Calculated properties

* Zr-for-Ni substitution in amorphous Ni50Ta50, mean value over the sites sampled: PBEsol on r2SCAN geometries (remark: not checked against measurements; a learned potential made the glass; some hops differ from the host atom's; only 1 site gave a value; sites were chosen for an easy hop of the host's atom) binding energy with an adjacent nickel vacancy, positive when binding is favorable 0.04 eV
* Zn-for-Ni substitution in amorphous Ni50Zr50, mean value over the sites sampled: PBEsol on r2SCAN geometries (remark: not checked against measurements; a learned potential made the glass; only 1 site gave a value; sites were chosen for an easy hop of the host's atom) binding energy with an adjacent nickel vacancy, positive when binding is favorable -0.03 eV, Em into a neighbouring V_Ni 0.52 eV